{"formula": "triclinic Li2Mo2O10Pu", "sg": "P-1, triclinic", "xc": "r²SCAN shifted to the HSE06 gap", "n (λ = 589 nm, E at 24° to a)": 1.91, "refractive index at 589 nm in a direction 37° from the b axis": 1.94, "RI at 589 nm (27° from the c axis)": 2.00}
{"formula": "orthorhombic BaCrF6Rb", "sg": "Imma, orthorhombic", "xc": "r²SCAN+U shifted to the HSE06 gap", "refractive index n (λ → ∞)": 1.47, "electronic part of the relative permittivity (ε_el)": 2.15, "RI at 589 nm": 1.48, "long-wavelength birefringence": 0.026, "Δn at 589 nm": 0.027, "V_d": 77}
{"formula": "Ca2Rh4SnSb3", "sg": "P-4m2", "xc": "r2SCAN", "Sb 5s orbital occupancy per atom": 1.6, "occupied Sb 5s band centre relative to E_F [eV]": -10.29, "Sb 5p orbital occupancy per atom": 3.5, "occupied Sb 5p band centre relative to E_F [eV]": -3.90}
{"formula": "orthorhombic Hg2RbSe4Tl", "sg": "I222, orthorhombic", "xc": "r²SCAN+rVV10 shifted to the HSE06 gap", "RI at 589 nm (along a)": 3.37, "RI at 589 nm (along b)": 3.07, "c-axis refractive index at 589 nm": 2.67}
{"formula": "monoclinic Cs3Se6UY2", "sg": "C2/m, monoclinic", "xc": "r²SCAN+rVV10", "b-axis hole effective mass [m0]": 12, "a-axis hole mass m_h,a [m0]": 24}
{"formula": "hexagonal NiTa2Zn3", "sg": "P6_3/mmc, hexagonal", "xc": "r2SCAN", "site-projected magnetic moment of Ta [μ_B]": 0.32, "site-projected magnetic moment of Ni [μ_B]": 0.42}
{"formula": "orthorhombic CCr2", "sg": "Pbcn, orthorhombic", "xc": "r2SCAN", "Cr 3d orbital occupancy per atom": 5.0, "occupied Cr 3d band centre relative to E_F [eV]": -2.52, "C 2p orbital occupancy per atom": 3.4, "occupied C 2p band centre relative to E_F [eV]": -4.70}
{"formula": "Na2SrZn2S4", "sg": "C2/m", "xc": "r²SCAN shifted to the HSE06 gap", "direct absorption onset at α = 1 μm⁻¹ [eV]": 3.54, "theoretical absorption onset energy minus bandgap [eV]": 0.24, "direct absorption onset at α = 10 μm⁻¹ [eV]": 4.38, "α_dir(589 nm) [per μm]": 0.00, "ideal solar cell efficiency η (thickness L = 0.5 μm, direct absorption) [%]": 1.3}